Compound, Case, Theory, Remark, net areal density of Rh atoms added per cycle at 100 °C [atoms/nm²], net areal density of Rh atoms added per cycle at 200 °C [atoms/nm²], net areal density of Rh atoms added per cycle at 300 °C [atoms/nm²]
"thermal ALD of Rh on Rh(211) from Rh(CH2CHCH2)(CO)2, then O3, then H2", "doses: 10 Pa for 2 s then 100 Pa for 10 s then 100 Pa for 10 s, with 5 s purges", a mean-field microkinetic model on RPBE//rev-vdW-DF2 (worse than guessing on published processes), "this model missed its lab check; every site acts as a step edge in the model; the precursor already loosens a ligand as it lands; the model has no sink for the precursor's carbon, so any that stays limits growth; self-limited growth", 1.2, 19, 15